Simulation summary

polar o-Hf₀.₅Zr₀.₅O₂ co-doped on the cation sublattice with Sr (6.25%) and W (6.25%) (cell relaxed to zero stress, single Hf₁₄Zr₁₄Sr₂W₂O₆₄ SQS, lowest-energy polarization inversion path found with no imposed uniformity, 32 f.u.) was studied in LDA (remark: not checked against measurements), where its polarization switching barrier equals 18.5 meV per formula unit. CH₃C(CH₂)NCHCHNC(CH₃)CH₃* dissociation to CH₃C(CH₃)NCHCHN* + CH₃CCH₂* on NiAl(100)-Al was studied in harmonic transition-state theory on r2SCAN+rVV10//rev-vdW-DF2 (remark: the same calculation in rev-vdW-DF2 missed its lab check on barriers; the barrier may be too low, as DFT didn't follow the whole path), where its log10 of the forward rate constant in s⁻¹ at 200 °C equals 5.8, its log10 of the forward rate constant in s⁻¹ at 300 °C equals 7.2, its log10 of the forward rate constant in s⁻¹ at 400 °C equals 8.2 and its log10 of the reverse rate coefficient in s⁻¹ per surface site at 300 °C, for unit coverages of the reacting species equals 5.4. A pair made of an oxygen vacancy and hafnium-site magnesium in HfZrO₄ (hafnium zirconate) in Pc (at an O site coordinated by 2 Hf and 1 Zr (mean distance 2.11 Å), magnetic moment 1 μB in charge state -1 and 0 μB in charge state -2, metastable configuration in charge state -2) was studied in DD-r2SCAN + one-dimensional multiphonon theory with HSE06 coupling (remark: such values missed their lab check badly, and real capture can be far faster), where its direct multiphonon-emission cross section for conduction-band electron capture at room temperature, q = -1 equals 2e-16 cm². the gas-phase abstraction Ta(CH3)3Cl2 + F → Ta(CH2)(CH3)2Cl2 + HF was studied in ωB97X-D3(BJ), where its length of the reacting C–H bond in the first reactant equals 1.10 Å, its Mayer bond order in reactant 1 of the C–H bond involved in the reaction equals 0.93, its Hirshfeld stockholder charge of the first reactant's tantalum atom equals 0.68 e and its Hirshfeld partial charge on C at the reaction center of the first reactant equals -0.27 e. The recoil ejection of AsS from the surface of GaAs(100)-(2×2), ending in As-S pairs (kick along the outward normal to the group AsS as a whole with ligands that it shared with its neighbours, which has 2 As-Ga and 2 S-Ga bonds to the surface and whose As is outermost, 1.28 nm² cell at 0 K, one trajectory after a recoil of 7.787 eV) was studied in r2SCAN molecular dynamics, where its rise in potential energy 15.08 fs into the simulation equals 1.18 eV, its rise in potential energy 31.75 fs into the simulation equals 3.24 eV, its rise in potential energy 52.81 fs into the simulation equals 4.76 eV, its rise in potential energy 78.18 fs into the simulation equals 5.66 eV, its rise in potential energy 112.15 fs into the simulation equals 5.87 eV and its rise in potential energy 150.37 fs into the simulation equals 5.66 eV. Within ωB97X-D3(BJ), the transition state of the gas-phase ligand exchange WF6 + GeH4 → WHF5 + GeH3F (singlet path) is found to have a Ge···F separation in the nascent bond of 2.04 Å and a Mayer bond order of the developing germanium–fluorine bond of 0.36. The 24 In atoms in amorphous multicomponent oxide with In, Ga and Zn cations in a mole ratio of 2:1:3 (melt-quench model no. 4, without defects) was studied in r2SCAN with semicore states (remark: such values missed their lab check, which had only other elements; a learned potential made the glass), where its mean abs(C_Q) of In-115 over all sites equals 225 MHz, its average magnitude of C_Q(¹¹⁵In) for the 11 In atoms bonded to 5 O equals 239 MHz and its average magnitude of C_Q(¹¹⁵In) for the 13 In atoms bonded to 6 O equals 214 MHz. A Ga atom (bonded to 4 O; 3.85 Å from the defect) at interstitial H (charge -1; as H on metal; nearest metals Zn at 1.6 Å, Ga at 2.9 Å, Zn at 3.0 Å, Zn at 3.2 Å and Ga at 3.4 Å) in amorphous GaZnO_x (Ga/Zn = 1/2) was studied in r2SCAN (remark: such values missed their lab check; a learned potential made the glass; usually not the lowest form at this charge), where its C_Q(⁷¹Ga) equals -18.1 MHz and its asymmetry parameter η of the electric field gradient tensor equals 0.88. Within HSE06-D3(BJ)//r2SCAN+rVV10, the reaction Sn-O-H* + GaMe3 → Sn-O-GaMe2* + CH4 (next cycle's ligand exchange; following O-H* + SnCl4 → O-SnCl3* + HCl and then O-SnCl3* + H2O → O-SnCl2(OH)* + HCl and then O-SnCl2(OH)* + H2O → O-SnCl(OH)2* + HCl and then O-SnCl(OH)2* + H2O → O-Sn(OH)3* + HCl; the grafted Sn is bonded to one O and one OH of the surface) on α-cristobalite SiO₂(101) at a hydroxyl coverage of 4.9 nm⁻² (one OH per silanol Si) (slab area 1.63 nm² per cell) (remark: the starting surface has a lower form) is found to have a post-reaction slab LUMO (vs. vacuum, any volatile product removed) of -2.54 eV. Within HISS, an In dangling-bond defect (two In–As back bonds, one In–O) in the interfacial region of HfO₂ on In-terminated InAs(001) (0.3 Å into the InAs from interface 1, the upper cation-terminated (001) face of InAs against HfO2, total charge 0, reaction: In• + HCl → In-Cl + H) (remark: one path at one site in one model; the released atom ends up bonded, not free; an end point may not be fully relaxed; not checked against measurements) is found to have a relative energy of the initial state (zero: separated neutral dangling bond and HCl gas molecule) of 0.96 eV and an ETS relative to neutral DB + HCl(g) of 1.06 eV. a Zn monomer on Cu(100) was studied in r2SCAN+rVV10 (remark: this method missed its lab check on barriers), where its ΔE_hop, easy direction equals 0.383 eV and its exchange diffusion barrier with a surface atom equals 0.923 eV. a single In-for-Ta substitution 0.6 Å deep in the N-terminated ε-TaN(10-11) slab (indium relaxes away from the ideal site) was studied in r2SCAN+rVV10 on rescaled rev-vdW-DF2 geometries (remark: the same calculation in rev-vdW-DF2 missed its lab check on pure metals), where its In-on-Ta defect formation energy E_f (chemical potentials: gas-phase InH₃ − 3/2 H₂ for In, elemental solid for Ta) equals -0.73 eV. the gas-phase dissociation PtF(acac) → Pt(acac) + F (acac: acetylacetonato) was studied in PBE0-D3(BJ)//ωB97X-D3(BJ) (remark: not checked against measurements), where its bond dissociation energy (BDE) at 0 K equals 4.41 eV. An O atom (neighbours Ga at 1.84 Å (which has 4 O), Zn at 1.91 Å (4 O), Zn at 2.02 Å (4 O); 3.53 Å from the defect) at an O vacancy holding one H (charge -1; as H on metal; the missing O was bonded to 4 Zn; nearest metals Zn at 1.6 Å, Zn at 1.8 Å, Zn at 1.8 Å, Zn at 2.5 Å and Zn at 3.4 Å) in amorphous GaZnO_x (Ga/Zn = 1/5) was studied in r2SCAN (remark: such values missed their lab check; a learned potential made the glass; metals trap two of the electrons, and in HSE06 such forms are almost never as stable as charge +1), where its ¹⁷O quadrupole coupling C_Q (eQV_zz/h) equals -3.01 MHz and its asymmetry parameter η of the electric field gradient tensor equals 0.82. Gallium-site barium in β-gallia in C2/m (1 × 10²⁰ defects per cm³ on tetrahedral gallium sites, each of charge -1, excluding scattering by free electrons and holes) was studied in HSE06 (partly with r2SCAN force constants) + T-matrix and Boltzmann transport (remark: the same calculation in r2SCAN missed its lab check on dopants that give free carriers), where its average mass-only phonon-defect scattering rate at 1.5 THz equals 0.49 ns⁻¹, its average mass-only phonon-defect scattering rate at 2 THz equals 2.5 ns⁻¹, its average mass-only phonon-defect scattering rate at 3 THz equals 28 ns⁻¹, its average mass-only phonon-defect scattering rate at 4 THz equals 34 ns⁻¹ and its average mass-only phonon-defect scattering rate at 6 THz equals 22 ns⁻¹. Within ωB97X-D3(BJ), the reactant complex of the gas-phase reaction MoH2Cp2 + Si(NH2)(OSiH3)3 → MoH2(NH2)Cp + Si(OSiH3)3(cyclo[CHCHCHCHCH]) (singlet; second reactant: a molecular model of an amino group on oxide; surface modeled: silicon oxynitride) is found to have an interatomic distance R(Mo-C) for the bond cleaved during the reaction of 2.23 Å, a Mo-C MBO (bond broken on reaction) of 2.44, an interatomic distance R(Si-N) for the bond cleaved during the reaction of 1.68 Å, a Si-N MBO (bond broken on reaction) of 1.38, a r_Mo–N (bond formed during the reaction) of 3.91 Å and a Mo-N Mayer bond order (bond formed by the reaction) of 0.00. Within dielectric-dependent range-separated hybrid r2SCAN, a neighbouring pair of P_Se substitutions in the same Se sublayer of a free-standing 2H-WSe₂ monolayer (remark: a charge is only barely stable) is found to have a stable charge state at midgap Fermi level of -1 e, an upper limit of the stable charge-state range of 1 e and a most negative stable charge state of -2 e. Within PBEsol, P grain-boundary diffusion in the (10-11)[1-210] symmetric tilt GB of HCP Ru (remark: the same calculation in r2SCAN missed its lab check) is found to have a Q along [1-210] (formation + migration) of 3.61 eV, a Q along [10-1-2] (formation + migration) of 4.43 eV, a change in diffusion activation energy from bulk to boundary (direction of lowest activation energy) of -0.35 eV and an activation enthalpy of s·δ·Dgb relative to volume diffusion, lowest-energy direction of -1.48 eV. An O atom (bonded to 2 Ga and 2 Zn; 2.63 Å from the defect) at an O vacancy with one H 2.4 Å away (charge -1; as H on metal; the missing O was bonded to 2 Ga and 1 Zn; the metals nearest to the vacant site are Ga at 1.5 Å, Zn at 1.7 Å, Ga at 2.1 Å, Ga at 2.6 Å and Ga at 2.9 Å) in amorphous GaZnO_x (Ga/Zn = 5/1) was studied in r2SCAN (remark: such values missed their lab check; a learned potential made the glass; metals trap two of the electrons), where its ¹⁷O quadrupole coupling C_Q (eQV_zz/h) equals -3.51 MHz and its asymmetry parameter η of the electric field gradient tensor equals 0.53. the reactant complex of the gas-phase ligand exchange Ta((CH3)3CN)(N(CH3)2)3 + SiH2Cl2 → TaH((CH3)3CN)(N(CH3)2)2 + SiHCl2N(CH3)2 (spin-zero state) was studied in r2SCAN-D4//ωB97X-D3(BJ) (remark: not checked against measurements), where its ΔH_298 with respect to the isolated reactants equals -32.7 kJ mol⁻¹. the dissociation of adsorbed SiH₃Cl into adsorbed SiH₃ and Cl on I-covered, Si-terminated tetragonal MoSi₂(112) (5.6 I nm⁻²) (cell cross-section 1.24 nm^2) was studied in harmonic transition-state theory on rev-vdW-DF2 (remark: this method missed its lab check on clean surfaces' barriers; the barrier may be too high, as the path starts above the reactants' lowest state; the surface itself rearranges; the layer rearranges into a higher form than its reference, and a lower one may exist; the search may have missed a lower arrangement of the layer), where its base-10 logarithm of the reaction probability per incident gas molecule at 300 °C, if not blocked by the layer equals -14.8. A pair made of a nitrogen vacancy and gallium-site iron in wurtzite gallium(III) nitride (M_tot = 5 μ_B at q = +3, M_tot = 4 μ_B at q = +2, metastable state at q = +3) was studied in DD-r2SCAN + one-dimensional multiphonon theory with HSE06 coupling (remark: the repulsion is overstated; depends on where the coupling is taken; such values missed their lab check badly, and real capture can be far faster), where its σp (direct multiphonon, 300 K, q = +2) equals 3.1e-20 cm². substitutional Zn on the Cu sublattice at the Σ5 (310)/[001] STGB in θ-CuAl₂ (Γ = 1/0.91 atoms/nm²) was studied in PBEsol (remark: not checked against measurements), where its Rice-Wang change in work of separation per solute atom, solute at its most stable site on either fracture surface (negative if embrittling) equals -0.64 eV. Within r2SCAN+rVV10, the reaction 1/2 Cl2(g) → Cl(surface) on bare Pd(100) following chlorine adsorption, 6.6 × 10¹⁴ cm⁻² Cl added (1.21 nm^2 surface supercell) (remark: this method missed its lab check; its electronic state is in doubt; r2SCAN+rVV10's magnetism here may be an artefact) is found to have a mean reaction energy between zero coverage and this coverage of -2.11 eV and a ΔEr averaged over the coverage interval starting at 3.3 nm⁻² and ending at this coverage of -1.83 eV.